When TaC (Fm-3m) is calculated with r2SCAN (remark: not checked against measurements), the bulk ballistic G/A along [011] (T = 300 K) is 1.07 ×10¹⁵ S/m². We ran PBEsol + non-self-consistent spin-orbit coupling on rescaled r2SCAN geometries on OsAl (Pm-3m) (remark: not checked against measurements) and found that its bulk ballistic G/A along [111] (T = 300 K) is 1.25 ×10¹⁵ S/m². We ran r2SCAN on rhenium (Re) (P6₃/mmc, hexagonal) (remark: not checked against measurements) and found that its bulk ballistic G/A along [11̄00] (T = 300 K) is 1.11 ×10¹⁵ S/m². When AlMo₃ (Pm3̄n, cubic) is calculated with PBEsol + non-self-consistent spin-orbit coupling on rescaled r2SCAN geometries (remark: not checked against measurements), the bulk ballistic G/A along [11̄0] (T = 300 K) is 0.482 ×10¹⁵ S/m². When Nb3Al (Pm-3n) is calculated with r2SCAN (remark: not checked against measurements), the bulk ballistic G/A along [100] (T = 300 K) is 0.964 ×10¹⁵ S/m². We ran RPBE on rescaled PBEsol geometries on nickel (Ni) (Fm3̄m, cubic) (remark: not checked against measurements) and found that its bulk ballistic G/A along [11̄0] (T = 300 K) is 1.74 ×10¹⁵ S/m².